First-principles data

Q: What does transition-state theory on optB88-vdW//r²SCAN+rVV10 give for the reaction Ge-H* + MoF6 → Ge-MoF5* + HF on Ge(100)-(2×1), with one H on each dimer atom (1.28 nm² cell, gas at 10 Pa) (remark: r2SCAN+rVV10 missed its lab check on sticking probabilities; an electron probably moves on adsorption; the path was followed in a higher electronic state; with estimated vibrations)?
A: The log10 of the rate constant from the adsorbed state in s⁻¹ at 250 °C is -3.9.

Task: estimate the HSE06-D3(BJ)//r²SCAN+rVV10 result for the reaction O-H* + MoO2Cl2 → O-MoO2Cl* + HCl at a full inhibitor layer of (dimethylamino)dimethyl(octyl)silane (bound by SiMe2(nOct)(NMe2) + H* → SiC10H23* + C2H7N; 2.8 per nm²) on a-SiO2 with an OH site density of 4.1 sites/nm² (surface cell area 1.45 nm²) (remark: not checked against measurements; an unconfirmed saddle; one patch of a glass that a learned potential made; the slab has a lower form).
Answer: saddle-point energy relative to the isolated reactants 1.42 eV and activation barrier from the adsorbed state 2.22 eV

Q: What does transition-state theory on r²SCAN+rVV10 give for the reaction O-[C6H12BO2]* + Hf(NMe2)4 → O-Hf(NMe2)3* + [C6H12BO2]NMe2 (Hf(NMe2)4 = tetrakis(dimethylamido)hafnium) at a full inhibitor layer of pinacolborane (bound by HBpin + H* → BC6H12O2* + H2; 3.3 per nm²) on amorphous HfO2 with 6.7 OH per nm² (1.19 nm² cell, gas at 10 Pa) (remark: not checked against measurements; from a constrained structure, not a true saddle; one patch of a glass that a learned potential made; the final products' energy is unknown; with estimated vibrations)?
A: The log10(r_net / s⁻¹) per site at 150 °C, competing reactions neglected is -80.0, the log10(r_net / s⁻¹) per site at 250 °C, competing reactions neglected is -66.2 and the log10(r_net / s⁻¹) per site at 350 °C, competing reactions neglected is -56.8.

Q: What does optB88-vdW//r²SCAN+rVV10 give for the reaction Cl* + Hf(NEtMe)4 → NEtMe* + HfCl(NEtMe)3 (Hf(NEtMe)4 = tetrakis(ethylmethylamido)hafnium) on β-Si3N4(0001) terminated with 6.0 Cl/nm² and 6.0 NH/nm² (surface cell area 1.50 nm²) (remark: not checked against measurements)?
A: The reaction energy with the products still adsorbed, referenced to the separated reactants is -1.70 eV, the net reaction energy with reactants and products at infinite separation is -0.83 eV and the desorption energy E_des of the gas-phase product is 0.86 eV.

Task: estimate the transition-state theory on r²SCAN+rVV10 result for MoCl5 adsorbed on a full inhibitor layer of ethanethiol (bound by EtSH → C2H5S* + ½ H2; 5.0 per nm²), less one molecule per cell, on TiN (100), bare (in-plane cell area 1.78 nm², pressure of the gas 10 Pa) (remark: not checked against measurements; with estimated vibrations).
Answer: log10 of the equilibrium fractional coverage by the intact molecule at 400 °C, ignoring reactions 0.0

Task: estimate the transition-state theory on r²SCAN+rVV10 result for the reaction Ru(acac)3 → C15H20O6Ru* + H* (by C-H scission, on the surface's metal atoms; Ru(acac)3 = tris(acetylacetonato)ruthenium) on bare cubic TaN(100), distorted (in-plane cell area 1.54 nm², pressure of the gas 10 Pa) (remark: this method missed its lab check on sticking probabilities; a structure isn't fully relaxed; assumes that the H is carried off; crowded by its periodic images; the adsorbed molecule has a nearly broken bond; the ideal slab's distortion is peculiar to this cell; with estimated vibrations).
Answer: log10(r_net / s⁻¹) per site at 150 °C, competing reactions neglected 3.4, log10(r_net / s⁻¹) per site at 250 °C, competing reactions neglected 4.0, log10(r_net / s⁻¹) per site at 350 °C, competing reactions neglected 4.0 and log10(r_net / s⁻¹) per site at 450 °C, competing reactions neglected 4.0

Q: What does r²SCAN+rVV10 give for the reaction N-H* + Ru(EtCp)2 → N-Ru(EtCp)* + EtCpH (Ru(EtCp)2 = bis(ethylcyclopentadienyl)ruthenium) at a full inhibitor layer of (dimethylamino)trimethylsilane (bound by SiMe3(NMe2) + H* → SiC3H9* + C2H7N; 2.5 per nm²), less one molecule per cell, on amorphous Si2N2O surface model with NH2, OH and NH groups at respective areal densities of 1.7, 3.4 and 3.4 nm⁻² (surface cell area 1.18 nm²) (remark: one patch of a glass that a learned potential made; the slab has a lower form)?
A: The length of the reacting H–C bond in the transition-state structure is 1.29 Å, the length of the reacting Ru–N bond in the transition-state structure is 2.12 Å, the length of the reacting N–H bond in the transition-state structure is 1.41 Å, the shortest of the 5 reacting Ru–C distances at the transition state is 2.14 Å and the transition-state Ru···C separation, maximum of 5 reacting pairs is 3.15 Å.

Q: What does transition-state theory on HSE06-D3(BJ)//r²SCAN+rVV10 give for the reaction N-H* + MoOCl4 → N-MoOCl3* + HCl on Si(100)-(2×1), with one NH2 and one H on each dimer, and every NH2 on the same side of the row (1.18 nm² cell, gas at 10 Pa) (remark: not checked against measurements; the adsorbed by-product has given its proton to another atom)?
A: The Arrhenius activation energy for desorption of the gaseous product at 250 °C is 1.19 eV and the decadic logarithm of the rate constant for release of the gaseous product from the surface in s⁻¹ at 250 °C is 5.5.